Computed values

Ga4AlP5 (R3m), -1.5% biaxial strain in the (0001) plane by PET-OMat-S (machine-learned potential) → E(ε) − E(0) 5.349 meV atom⁻¹, average in-plane stress (σxx + σyy)/2 (tensile > 0) -2.805 GPa
MgGe2ZnO4 (P3m1) by PBE0@PBE → calculated energy band gap 2.12 eV